Calculations on the gas-phase dissociative ionization e⁻ + MoO2MeCl → Mo(O)MeCl⁺ + O + 2 e⁻ with r2SCAN-D4//ωB97X-D3(BJ) (remark: not checked against measurements) yield a thermochemical threshold energy at 0 K of 14.91 eV.